wurtzite GaN in P63mc, P on N's site, charge +1, spin 1/2, about C1 symmetry, nucleus: Ga with 3 N at 1.91 to 1.93 Å and 1 P at 2.25 Å, 2.25 Å from the atom with the most spin; PBEsol on HSE06 geometries (remark: the isotropic part lacks core polarization); isotropic hf interaction constant a of ⁶⁹Ga -30.1 MHz; axial hyperfine coupling constant b of ⁶⁹Ga (with A∥ = a + 2b) 7.14 MHz